Calculated properties

Task: estimate the DFT (r2SCAN) result for Cu₃Ga₃S₄O₂ [P1̄, No. 2] (remark: doubtful: it includes the strain energy of another functional's geometry).
Answer: E_mix (ref. CuGaO₂ and CuGaS₂, both R3̄m) 76.18 meV per atom

Q: What does MS-PBEl give for the CrB-type LaGa (100) surface (thickness t = 6.7 Å) (remark: doubtful: it includes the strain energy of another functional's geometry)?
A: The surface energy γ is 1.03 J/m².

Q: What does DFT (LDA) give for HfZrNi₃ [Cmc2₁, No. 36]?
A: The electronic density of states near the Fermi level (within about 0.4 eV) is 0.982 states/eV per atom.

Q: What does MS-B86bl give for TiW₄Si₁₀ [I4/mmm, No. 139] (remark: doubtful: it includes the strain energy of another functional's geometry)?
A: The enthalpy of formation is -0.32 eV/atom.

Q: What does SevenNet-l3i5 (machine-learned potential) give for CsKSiF6 [F-43m]?
A: The enthalpy of formation is -3.18 eV/atom.

Task: estimate the hybrid DFT (HSE06) result for Cs4CuAg3O4 [Fmm2].
Answer: enthalpy of formation -0.80 eV/atom

Q: What does DFT-PBEsol give for PdNi₅ [P6̄2m, No. 189]?
A: The magnetization M is 0.60 μB/atom.

Q: What does WC give for Ru3Al2Ge [P2/m]?
A: The calculated bandgap energy is 0.00 eV.

Task: estimate the AM05 result for a 2D sheet of ZrF₄ (zirconium tetrafluoride) [Ccce, No. 68] (1-layer slab).
Answer: hole effective mass (harmonic mean over directions) 4.149 m0

Task: estimate the hybrid DFT (HSE06) result for Ge substituting for Si in Al2SiO5 [Pnnm] (1 in 4).
Answer: substitutional energy 3.70 eV

Task: estimate the DFT (r2SCAN) result for the W₄Mo₄Cr (100) surface [Fmmm, No. 69] (thickness t = 8.8 Å) (remark: doubtful).
Answer: electronic density of states near the Fermi level (within about 0.2 eV) 0.783 states/eV per atom

Task: estimate the DFT (r2SCAN) result for the (100) surface of TaMo6 [I4/mmm] (4.7 Å film).
Answer: work function φ 3.74 eV

Q: What does DFT (r2SCAN) give for the (101) surface of Ag4Cu [P4/nmm] (11.3 Å film)?
A: The electronic density of states near the Fermi level (within about 0.2 eV) is 0.263 states/eV per atom.

Q: What does DFT-PBEsol give for a neutral Mo vacancy in TaMo₄Si₃ [C2/c, No. 15] (simulation box of 32 atoms)?
A: The electronic density of states near the Fermi level (within about 0.4 eV) is 0.626 states/eV per atom.

Task: estimate the LDA+U result for a sheet of CoTeI [C2/m] (2 layers).
Answer: cleavage energy 0.15 J/m²

Task: estimate the DFT-PBEsol result for Be₂HgZnSe₄ [Cm, No. 8].
Answer: calculated direct gap Eg,dir 1.064 eV

Task: estimate the DFT-PBEsol result for Sc₄In₄Te₇Se [R3m, No. 160].
Answer: E_mix (ref. ScInTe₂ and ScInSe₂, both R3m) 2.918 meV per atom

Task: estimate the r2SCAN+D3(BJ)+SOC result for the MgTiIrGa (110) surface [F4̄3m, No. 216] (thickness t = 15.3 Å) (remark: doubtful: it includes the strain energy of another functional's geometry).
Answer: surface energy γ 2.19 J/m²

Task: estimate the hybrid DFT (HSE06) result for Li substituting for Mg in Ba₂MgAg₂ [P4/mbm, No. 127] (1-in-6 replacement).
Answer: electronic density of states near the Fermi level (within about 0.4 eV) 0.609 states/eV per atom

Task: estimate the rSCAN result for a neutral La-on-Mg antisite defect (site 2 of 2) in Mg₂La [P6₃/mmc, No. 194] (simulation box of 36 atoms).
Answer: electronic density of states near the Fermi level (within about 0.4 eV) 0.998 states/eV per atom

Q: What does DFT-PBEsol give for the Nb₅Ir₄Pd (110) surface [P4/mmm, No. 123] (thickness t = 6.0 Å)?
A: The electronic density of states near the Fermi level (within about 0.2 eV) is 1.007 states/eV per atom.

Q: What does PET-MAD-S 1.6 (machine-learned potential) give for Ag₅Al₂ [I4/mmm, No. 139]?
A: The enthalpy of formation is -0.02 eV/atom.

Q: What does DFT-PBEsol give for Ir₂CuAl₄ [R3̄m, No. 166]?
A: The bulk modulus is 171 GPa.

Q: What does hybrid DFT (HSE06) give for the MgRuGa (110) surface [I4mm, No. 107] (thickness t = 11.2 Å) (remark: doubtful: it includes the strain energy of another functional's geometry)?
A: The surface energy γ is 1.64 J/m².